Calculated properties

Formula & Case & Functional & Remark & Result \\
\hline
a-InZnO (In:Zn = 2:1) & O atom (bonded to 2 In and 2 Zn; to 1 In and 3 Zn without the defect; 2.98 Å from the defect) at interstitial H (charge -1; as H on metal; nearest metals Zn at 1.6 Å, Zn at 1.7 Å, In at 2.9 Å, In at 3.3 Å and Zn at 3.6 Å) & r²SCAN & not checked against measurements; a learned potential made the glass; usually not the lowest form at this charge; includes a lasting rearrangement of the glass; without the cell's charged background, about 0.2 eV higher per unit of positive charge; with the core hole its sign may differ & initial-state O 1s binding-energy shift (relative to its element's mean in the defect-free film) 0.05 eV; initial-state O 1s binding-energy shift (relative to the same atom without the defect) 0.11 eV \\
Ba/Ta co-doped tetragonal Hf$_{0.5}$Zr$_{0.5}$O$_{2}$ (P42/nmc) with 3.12% Ba and 6.25% Ta on the cation sites & no applied stress, one SQS realization with cell contents Zr$_{15}$Hf$_{14}$Ta$_{2}$BaO$_{64}$ & PBEsol & the same calculation in r2SCAN+rVV10 missed its lab check; the tetragonal cell is distorted, and is tetragonal only on average & mean static permittivity (at fixed strain) 39.6; lowest principal static permittivity (at fixed strain) 21.3; middle principal static permittivity (at fixed strain) 43.9; highest principal static permittivity (at fixed strain) 53.5 \\